First-principles data

At the ωB97M-V//ωB97X-D3(BJ) level, gas-phase fragmentation of the SnFI⁻ anion to SnF⁻ and atomic iodine (remark: not checked against measurements) shows a dissociation energy at 0 K of 3.20 eV.

At the PBEsol (partly with r2SCAN force constants) + T-matrix and Boltzmann transport level, a P interstitial defect in zinc blende boron nitride (charge +1, no free-carrier scattering, 1e20 defects/cm³, 300 K, relaxation-time approximation) (remark: the same calculation in r2SCAN missed its lab check on dopants that give free carriers; the defect's scattering is probably a little low) shows a 50% accumulation frequency of the lattice thermal conductivity of 8.7 THz and a phonon mean free path Λ corresponding to a normalized cumulative thermal conductivity of 50% of 88 nm.

According to optB88-vdW//rev-vdW-DF2, Ti(CH3CH(CH3)OH)(CH3CH(CH3)O)(NH2) adsorbed on N/Ti-terminated TiN(100) (remark: the same calculation in rev-vdW-DF2 missed its lab check) has a reaction energy of formation from solid titanium and the gases CH₄, H₂O, NH₃ and H₂ of 0.25 eV.

At the RPBE-D3//r2SCAN+rVV10 level, PH₃/monolayer WSe₂, freestanding (coverage 0.66 per nm², intact) (remark: not checked against measurements) shows an E_ad (negative values indicate attraction to the surface) of -0.21 eV.

According to r2SCAN ΔSCF on r2SCAN+rVV10 geometries, an S atom (bonded to O and Si of the surface) of adsorbed atomic S on OH-terminated α-cristobalite SiO₂(101) bearing 4.9 single Si–OH groups per square nanometer (coverage 0.61 per nm²) (remark: its lab check passed, but had no case like this; at best metastable, as a reacted form is lower; a bond of the surface opens) has a S 2p3/2 core-electron binding energy (CEBE) from the adsorbate-free substrate's vacuum level on a scale anchored to one measured line of 169.54 eV.

According to rev-vdW-DF2 with HSE06 band edges, Li substituting for C in 4H-carborundum (on the 2a site with 4 Si neighbours at a mean 1.89 Å, with the pure elements as reservoirs) (remark: not checked against measurements) has a formation energy (E_F = E_g/2) of 5.58 eV and a favored charge state for the Fermi level at the gap center of 1 e.

According to harmonic transition-state theory on RPBE//rev-vdW-DF2, the conversion of surface-bound CO to surface C and surface O on ruthenium (101̄5) already carrying 8.9 CO per square nanometre (1.35 nm² cell) (remark: the layer rearranges into a higher form than its reference, and a lower one may exist; the search may have missed a lower arrangement of the layer; any barrier to entering the layer is left out) has a log₁₀ of the reaction probability per gas-surface collision at 300 °C, without blocking by the layer of -9.4.

According to r2SCAN+rVV10, a freestanding Hf₀.₅Zr₀.₅O₂ membrane with (101) faces and 8 cation layers, derived from the polar oIII polymorph (Pca2_1) (polar axis c, Hf and Zr in alternate planes, with 4 H2O taken up on each face and 1 × (H⁺ taken off on the positive face and H⁺ added on the negative face) per 37 Å² cell) (remark: not checked against measurements; some molecules are loosely bound and turn easily; sensitive to the arrangement of H; the k-mesh can miss a band edge) has an ionisation energy E_I on the P+ side of 6.03 eV and an ionisation energy I of the surface with negative bound charge of 4.70 eV.

According to r2SCAN+rVV10, MeOH adsorbed on bare amorphous InGaZnO4 (coverage 0.86 per nm², intact) (remark: not checked against measurements; one small patch, and a learned potential made the glass) has an E_ad (negative values indicate attraction to the surface) of -1.57 eV.

At the ωB97M-V//ωB97X-D3(BJ) level, the metathesis reaction BCl₃ + Al(CH₃)₃ → BCl₂CH₃ + Al(CH₃)₂Cl in the gas phase (remark: not checked against measurements) shows an enthalpy of reaction at 298 K of -114.2 kJ/mol, a reaction Gibbs energy Δ_rG at 100 °C and 1 bar of -119.8 kJ/mol, a reaction Gibbs energy Δ_rG at 200 °C and 1 bar of -121.1 kJ/mol, a reaction Gibbs energy Δ_rG at 300 °C and 1 bar of -122.4 kJ/mol and a reaction Gibbs energy Δ_rG at 400 °C and 1 bar of -123.6 kJ/mol.

According to r2SCAN+rVV10, the removal of one surface atom as NH3(g) on β-Si₃N₄(0001) terminated with 6.0 NH₂ and 6.0 NH per nm², at an adsorbed HF coverage of 4.0 per nm² (1.50 nm² cell) (remark: not checked against measurements; an upper bound) has a lowest removal energy found among the sites, with any ligands supplied by the surface of 0.53 eV.

At the ωB97M-V//ωB97X-D3(BJ) level, the gas-phase dissociative electron attachment e⁻ + Cu(acac)(C2H4) → Cu(acac)⁻ + C2H4 (acac: acetylacetonato) (remark: not checked against measurements) shows a 0 K thermochemical threshold energy of 1.20 eV.

According to transition-state theory on ωB97M-V//PBE0-D3(BJ), the gas-phase reaction Si(OiPr)4 + H2S → Si(OiPr)3(SH) + iPrOH (remark: not checked against measurements; the barrier from the reactants' complex may be much higher) has a common logarithm of the pseudo-unimolecular rate constant in s⁻¹ at 200 °C with the co-reactant at 100 Pa of -12.2, a common logarithm of the pseudo-unimolecular rate constant in s⁻¹ at 300 °C with the co-reactant at 100 Pa of -9.8 and a common logarithm of the pseudo-unimolecular rate constant in s⁻¹ at 400 °C with the co-reactant at 100 Pa of -8.0.

At the PBEsol level, lanthanum-doped wurtzite Al₀.₇₅Sc₀.₂₅N (16.7% of cation sites) ((0001) film at +2% biaxial strain, one quasi-random Al28Sc12La8N48 cell) (remark: not checked against measurements) shows a v_L along c at constant D of 7.12 km s⁻¹.

At the rev-vdW-DF2 level, the OH(a) → H(a) + O(a) dissociation step on the Si-terminated (112) facet of tetragonal MoSi₂ (remark: this method missed its lab check; the surface itself rearranges) shows a forward activation barrier from the adsorbed reactant of 1.49 eV.

At the rev-vdW-DF2 level, the reaction CH3CH2OH* + Cl* → CH3CH2O* + HCl* on W(110) (remark: not checked against measurements) shows a Δ_rE for separately adsorbed species of 0.85 eV.

According to optB88-vdW//rev-vdW-DF2, TaCl₃* → TaCl₂* + Cl* on the Al-terminated Al₃Ta(110) surface (remark: the same calculation in rev-vdW-DF2 missed its lab check) has a forward activation barrier from the adsorbed reactant of 0.34 eV and an energy of the activated complex relative to the reactant in the gas phase of -3.57 eV.

At the HSE06 ΔSCF on r2SCAN+rVV10 geometries level, an F atom (in CHF2; bonded to C; one of 2 alike) of reacted CF2 (turned into CHF2 (with H from the slab, on Si)) on Si(100)-(2×1) with two H atoms per dimer, one at each end (coverage 0.85 per nm²) (remark: other products may be lower) shows a F 1s core-electron binding energy (CEBE) from the adsorbate-free substrate's vacuum level on a scale anchored to one measured line of 691.23 eV.

At the r2SCAN on rescaled PBEsol geometries level, a free-standing 0.42 nm thick (100) film of CoAl (Pm-3m) (3 atomic layers, both faces Al-terminated, 300 K, current along [011]) (remark: not checked against measurements) shows a ballistic-limit G/W (chemical potential shift Δμ = -0.2 eV) of 4.95 G₀/nm, a ballistic-limit G/W (chemical potential shift Δμ = -0.1 eV) of 5.07 G₀/nm, a ballistic-limit G/W (chemical potential shift Δμ = +0.1 eV) of 5.12 G₀/nm and a ballistic-limit G/W (chemical potential shift Δμ = +0.2 eV) of 5.54 G₀/nm.

According to LAK on r2SCAN geometries, a Zn atom (neighbours O at 1.96, 1.99, 2.00 and 2.01 Å; nearest metal Zn at 2.80 Å; 3.87 Å from the defect) at an O vacancy (charge +1; the missing O was bonded to 4 Zn; nearest metals Zn at 1.5 Å, Zn at 2.0 Å, Zn at 2.0 Å, Zn at 2.9 Å and Zn at 3.5 Å) in a-Ga-Zn-O (cation ratio Ga:Zn = 1:5) (remark: not checked against measurements; a learned potential made the glass; the isotropic part lacks core polarization; this form is never the stable one in HSE06) has an A_iso(⁶⁷Zn) of 5.1 MHz, a smallest-magnitude ⁶⁷Zn A-tensor principal component of 4.7 MHz, an intermediate-magnitude ⁶⁷Zn A-tensor principal component of 5.2 MHz and a largest-magnitude ⁶⁷Zn A-tensor principal component of 5.5 MHz.

According to PBEsol, antipolar o-Hf₀.₅Zr₀.₅O₂ (Pbca) with 3.12% Ca cation substitution compensated by 1.56% vacancies on the O sublattice (clamped to the polar phase's (111) plane at +3% biaxial strain, in its own lowest orientation, one quasi-random Zr16Hf15CaO63 cell) (remark: not checked against measurements) has a smallest of the three pseudocubic lattice parameters of 5.096 Å, a median of the three pseudocubic lattice parameters of 5.131 Å and a largest of the three pseudocubic cell lengths of 5.308 Å.

At the ωB97M-V//ωB97X-D3(BJ) level, gaseous ReO3Me (name: methyltrioxorhenium) shows a cation relaxation energy (E_rearranged − E_neutral geometry) of -1.78 eV and a ΔE_relax (anion, neutral geometry → anion geometry) of -0.41 eV.

According to transition-state theory on rev-vdW-DF2//r2SCAN+rVV10, the etch step *Ni + *F → NiF(g) (the Ni is an adatom, and takes F from the terrace) on NiAl(110) with 1.1 F per nm² on its terrace (0.92 nm² cell) (remark: not checked against measurements; another form of the site takes a further ligand with no barrier; its electronic state is in doubt; the products lie above the transition state) has a base-10 logarithm of the rate constant over the barrier, in s⁻¹, at 25 °C of 9.7, a base-10 logarithm of the rate constant over the barrier, in s⁻¹, at 250 °C of 10.8 and a base-10 logarithm of the rate constant over the barrier, in s⁻¹, at 600 °C of 11.4.

According to TASK on r2SCAN+rVV10 geometries, a shorted capacitor of polar (Pca21) Hf0.5Zr0.5O2 (001) between W(110) electrodes (8 cation planes thick, ordered alloy, bcc W strained to fit the film, abrupt single-domain model, polarization counted from cubic fluorite, with Nb in place of all the outermost cations and 1/2 O added for each outermost cation at its top interface, polarized toward the top interface) (remark: not checked against measurements) has a through-thickness electric field in the film (positive along P, negative against it) of 0.0 MV/cm.

At the r2SCAN+rVV10 level, one Co atom on free-standing monolayer graphene with a single-hexagon pore of six missing atoms (where it lands) (remark: this method missed its lab check) shows a distance from the sheet's mid-plane of 0.00 Å.

According to HSE06, an N-vacancy defect near the interface of pseudomorphically strained Al₀.₂₅Ga₀.₇₅N on GaN(0001) (4.2 Å into the GaN from interface 1, the Ga face, (0001), of GaN against Al0.25Ga0.75N, at a site bonded to 4 Ga) (remark: one site in one model) has a net spin polarization N↑ − N↓ in charge state +1 of 0.00 μB and a minimum Ga–Ga distance across the vacancy (q = +1) of 3.21 Å.

At the PBEsol level, yttrium-doped wurtzite GaN (16.7% of cation sites) ((0001) film at +3% biaxial strain, one quasi-random Ga40Y8N48 cell, uniform polarization reversal through the layered hexagonal structure) shows a half the switched polarization along c of 107.0 μC cm⁻².

At the r2SCAN+rVV10//rev-vdW-DF2 level, SiI₂CH₃ on the Si-terminated C49-TiSi₂(021) surface (a < c < b) (remark: the same calculation in rev-vdW-DF2 missed its lab check) shows a formation energy referenced to gas-phase CH₄, SiH₄, HI and H₂ of -2.40 eV.

At the optB88-vdW//rev-vdW-DF2 level, dissociation of adsorbed HCHO into adsorbed CH₂ and an adsorbed O atom on Ni-terminated δ-Ni₂Si(100) (axes b < a < c) (remark: not checked against measurements) shows a Δ_rE for separately adsorbed species of -0.52 eV.

According to RPBE, orthorhombic rhodium monosilicide (remark: not checked against measurements) has an areal ballistic conductance for transport normal to the (001) plane of 0.228 ×10¹⁵ S/m², an areal ballistic conductance for transport normal to the (100) plane of 0.115 ×10¹⁵ S/m², an areal ballistic conductance for transport normal to the (010) plane of 0.363 ×10¹⁵ S/m², an areal ballistic conductance for transport normal to the (110) plane of 0.321 ×10¹⁵ S/m², an areal ballistic conductance for transport normal to the (101) plane of 0.173 ×10¹⁵ S/m² and an areal ballistic conductance for transport normal to the (011) plane of 0.345 ×10¹⁵ S/m².

At the a collision-limit estimate on PBE0-D3(BJ) level, the gas-phase reaction SnH2(OH2) → SnH2 + H2O (remark: not checked against measurements) shows a maximum possible log10 k∞ at 200 °C, k∞ in s⁻¹ of 10.4, a maximum possible log10 k∞ at 300 °C, k∞ in s⁻¹ of 11.4 and a maximum possible log10 k∞ at 400 °C, k∞ in s⁻¹ of 12.0.

At the r2SCAN+rVV10 level, an O interstitial defect in zinc blende aluminium antimonide shows a shortest O–Al bond length, q = -2 of 1.85 Å.